First-principles data

We ran r²SCAN+rVV10 on PdS2Br6 (P-1) (at 8 GPa) and found that its computed electronic band gap is 0.64 eV.
In experiments on Sr2MnGe2OS6 (tetragonal, P-421m), the band gap is 3.51 eV. We ran EV93 on Sr2MnGe2OS6 (P-421m) (spins ferromagnetic) and found that its computed electronic band gap is 1.65 eV.